Computed values

An In atom (bonded to 5 O; 3.55 Å from the defect) at interstitial H (charge -1; as H on metal; nearest metals Zn at 1.7 Å, In at 1.8 Å, Ga at 2.9 Å, Zn at 3.0 Å and In at 3.2 Å) in InGaZnO4 (amorphous) was studied in HSE06 on r²SCAN geometries (remark: such values missed their lab check, which had only other elements; a learned potential made the glass; usually not the lowest form at this charge; includes a lasting rearrangement of the glass), where its ¹¹⁵In quadrupolar coupling constant C_Q equals 261 MHz.